According to r²SCAN+rVV10, GaMe3 adsorbed on AlN(0001), with NH2 on three in four of the top Al atoms and NH3 on the rest (molecular adsorbate, areal density 1.00 nm⁻²) (remark: the slab has an unscreened polarization field) has a shortest bond from adsorbate Ga to surface N of 2.31 Å and a largest Δd(Ga-C) on adsorption of 0.031 Å.